[the study of doping limits (r2SCAN+rVV10, against HSE06's band edges)] Mg3ZnS4 (Pmn21): p-type doping limit above the valence-band top = 0.32 eV, n-type doping limit below the conduction-band bottom = 0.29 eV
[HSE06 hybrid DFT] La2O5C (Ama2): theoretical band gap = 5.5 eV